Calculated properties

According to B2GP-PLYP-D3(BJ)//ωB97X-D3(BJ), the gas-phase reaction e + Al(NCO)3 → NCO⁺ + Al(NCO)2 + 2e (remark: not checked against measurements) has a thermochemical threshold energy at 0 K of 17.12 eV. At the r²SCAN level, interstitial C in diamond cubic Si (space group Fd-3m) (remark: may be far off, from a poor partition) shows a Bader charge of the C atom (defect charge +1) of -2.42 e, a Bader charge of the C atom (defect charge 0) of -2.77 e and a Bader charge of the C atom (defect charge -1) of -2.75 e. According to LAK with a full core hole on r²SCAN geometries, an O atom (neighbours In at 2.08 Å (which has 5 O), In at 2.12 Å (5 O), In at 2.33 Å (6 O), In at 2.34 Å (6 O)) in low-density a-InGaZnO4 model with ρ = 5.53 g·cm⁻³ (pristine structure from quench run 1, 1 eV line broadening, absolute energy scale set by the measured peak of ZnO) (remark: such values missed their lab check; a learned potential made the glass) has an onset of the O K-edge absorption (where the cross-section reaches 0.25 Mb) of 531.36 eV, a centroid of the O K-edge absorption (over 528 to 548 eV) of 538.41 eV, a peak energy of the O K-edge absorption (1st of 2 peaks) of 532.9 eV and a peak energy of the O K-edge absorption (2nd of 2 peaks) of 538.0 eV. According to r²SCAN + T-matrix, a substitutional Zn dopant in diamond (carbon) (+1 charge state with 3 unpaired e⁻) (remark: not checked against measurements; leaves out scattering by the defect's spin or reorientation) has a resonant phonon-scattering frequency of 7.0 THz. According to ωB97M-V/C-PCM//B3LYP-D4, the aqueous cleavage of the Si-N bond of Si(OH)3-NH2 (a cluster model of silicon nitride) by water (helped by F⁻) (3 further explicit waters, etchant at 1 mol/L, associative path) (remark: this method missed its lab check; a lower path may exist; ωB97M-V's Si-N barriers are far below those from measured etch rates) has a Gibbs energy barrier at 25 °C (largest rise from the reactants or any minimum reached first) of 57.0 kJ/mol and a log10 of the Eyring rate per bond in s⁻¹ (25 °C, 1 mol/L of etchant) of 2.8. At the r²SCAN+rVV10 level, a C atom (bonded to 3 H and N; one of 2 alike) of intact adsorbed HNMe2 on bare, unpassivated (10-10) AlN (adsorbed at a surface density of 1.08 × 10¹⁴ per cm²) shows a bond length C-H of 1.09 Å, a bond length C-N of 1.47 Å and a height above the adsorbate-free surface's top heavy atom of 2.5 Å. At the LAK with a full core hole on r²SCAN geometries level, a hydroxyl's O at interstitial H (charge +1) in amorphous In-Zn oxide (In:Zn = 1:1) (remark: such values missed their lab check; a learned potential made the glass; some sites aren't minima in HSE06; most sites include a lasting rearrangement of the glass) shows a shift of the onset of the O K-edge absorption (relative to the same atom without the defect, highest of 15 sites) of 2.22 eV, a scatter (1σ) of the shift of the onset of the O K-edge absorption (over 15 sites) of 0.33 eV, a shift of the onset of the O K-edge absorption (relative to the same atom without the defect, mean over the 5 sites where it's bonded to 2 In and 1 Zn) of 1.85 eV, a shift of the onset of the O K-edge absorption (relative to the same atom without the defect, mean over the 4 sites where it's bonded to 3 In) of 1.82 eV, a shift of the onset of the O K-edge absorption (relative to the same atom without the defect, mean over the 3 sites where it's bonded to 1 In and 2 Zn) of 1.92 eV and a shift of the onset of the O K-edge absorption (relative to the same atom without the defect, mean over the 3 sites where it's bonded to 3 Zn) of 1.78 eV. According to LAK on r²SCAN geometries, the P-4m2 phase of Si3Ge with gallium substituted for 1.04% of its silicon atoms (3.8×10²⁰ dopants per cm³) (ordered alloy, periodic array of neutral dopants, site beside 2 Si and 2 Ge, at the undoped r2SCAN lattice, site symmetry mm2, no spin-orbit coupling) (remark: not checked against measurements; another form is close in energy, and other methods may prefer it) has a band velocity relative to the undoped band's (corrected for the array's band folding, at the Fermi surface) of 0.96, a spectral weight kept by the unfolded band (at the Fermi surface) of 88 %, a share of the band on Ga (at the Fermi surface) of 4.4 % and a share of the band on the replaced atom before doping (at the Fermi surface) of 0.7 %. At the r²SCAN+rVV10 level, a free-standing (001) film of 6 cation layers cut from polar orthorhombic (Pca21) HfO2 (polar axis c, with 1 × (Cl⁻ added on the positive face and H⁺ added on the negative face) per 26 Å² cell) (remark: not checked against measurements) shows a mean cation Bader charge in cation layer 1 (counted from the polarization's positive face) of 2.59 e, a mean cation Bader charge in cation layer 2 (counted from the polarization's positive face) of 2.66 e, a mean cation Bader charge in cation layer 3 (counted from the polarization's positive face) of 2.66 e, a mean cation Bader charge in cation layer 4 (counted from the polarization's positive face) of 2.66 e, a mean cation Bader charge in cation layer 5 (counted from the polarization's positive face) of 2.66 e and a mean cation Bader charge in cation layer 6 (counted from the polarization's positive face) of 2.62 e. According to r²SCAN+rVV10, the ligand transfer F* + Si(CH3)4 → CH3* + SiF(CH3)3, which hands CH3 to a top Sc atom (originally bonded to 5 F) on 5-coordinated surface site of ScF3 (100) (1.62 nm² supercell) has a Bader charge of the reacting Sc atom at the transition state of 2.21 e, a Bader charge of the reacting F atom at the transition state of -0.85 e, a Bader charge of the reacting Si atom at the transition state of 2.88 e and a Bader charge of the reacting C atom at the transition state of -0.49 e. According to HSE06 on r²SCAN geometries, an In atom (neighbours O at 2.13, 2.13, 2.17, 2.21, 2.23 and 2.45 Å; nearest metal In at 3.13 Å; 2.57 Å from the defect) at interstitial H (charge 0; as H on metal; nearest metals Zn at 1.8 Å, Zn at 1.9 Å, Zn at 2.4 Å, In at 2.6 Å and In at 2.9 Å) in amorphous oxide of In and Zn in the atomic ratio 2:1 (remark: a learned potential made the glass; the structure isn't a minimum in HSE06; this method's Ga and In couplings were 30 to 70% too small in two measured radicals; the isotropic part lacks core polarization; this form is never the stable one in HSE06) has an isotropic ¹¹⁵In hyperfine coupling of -54.9 MHz, a principal ¹¹⁵In hyperfine value (smallest in size) of -52.2 MHz, a principal ¹¹⁵In hyperfine value (middle in size) of -55.4 MHz and a principal ¹¹⁵In hyperfine value (largest in size) of -57.1 MHz. According to LAK on r²SCAN geometries, an O atom (neighbours In at 2.11 Å (which has 6 O), In at 2.12 Å (4 O), In at 2.20 Å (5 O), In at 2.20 Å (6 O); 2.68 Å from the defect) at an O vacancy holding one H (charge +1; as H on metal; the missing O was bonded to 4 In; nearest metals In at 2.2 Å, In at 2.2 Å, In at 2.3 Å, In at 2.3 Å and In at 3.4 Å) in amorphous oxide with a metal composition of In:Ga:Zn = 10:1:1 (remark: such values missed their lab check; a learned potential made the glass) has a quadrupole coupling C_Q of ¹⁷O of -1.89 MHz and a field-gradient asymmetry η of 0.80. According to r²SCAN ΔSCF on r²SCAN+rVV10 geometries, a C atom (in C2H6Ga; bonded to 3 H and Ga; one of 2 alike) of reacted GaMe3 (split into C2H6Ga (on Ni) and CH3 (on Al and Ni)) on bare, unpassivated (110) NiAl (adsorbed at a surface density of 1.08 × 10¹⁴ per cm²) (remark: not checked against measurements; other products may be lower) has a core-level C 1s binding-energy shift (relative to C bonded to 3 H and Ga in gaseous GaMe3, after adding the adsorbate-free surface's work function) of -1.49 eV, an initial-state part of the C 1s shift (relative to C bonded to 3 H and Ga in gaseous GaMe3, after adding the adsorbate-free surface's work function) of 0.82 eV and a final-state (screening) part of the C 1s shift (relative to C bonded to 3 H and Ga in gaseous GaMe3, after adding the adsorbate-free surface's work function) of -2.31 eV. According to rev-vdW-DF2, an adlayer of CH3C on Ru(10-11) (0.93 nm² cell) has a work function (1.1 per nm²) of 4.84 eV, a mean Bader charge per adsorbate (1.1 per nm²) of -0.51 e, a work function (3.2 per nm²) of 4.31 eV, a mean Bader charge per adsorbate (3.2 per nm²) of -0.54 e, a work function (4.3 per nm²) of 4.12 eV and a mean Bader charge per adsorbate (4.3 per nm²) of -0.53 e. At the B2GP-PLYP-D3(BJ)//ωB97X-D3(BJ) level, the gas-phase ion-pair formation e⁻ + Mn(iPr-amd) → Mn⁺ + iPr-amd⁻ + e⁻ (iPr-amd: N,N'-diisopropylacetamidinato) (remark: not checked against measurements) shows a thermochemical threshold energy at 0 K of 8.21 eV. At the r²SCAN+rVV10 level, a free-standing fluorite-type CeO2 (Fm-3m) nanosheet with (110) faces and 8 cation layers (H2O coverage of 1 per 42 Å² on each side) (remark: not checked against measurements; sensitive to the arrangement of H) shows a mean bond length in cation layer 7 (counted from the face with the higher vacuum level) of 2.348 Å and a mean bond length in cation layer 8 (counted from the face with the higher vacuum level) of 2.275 Å.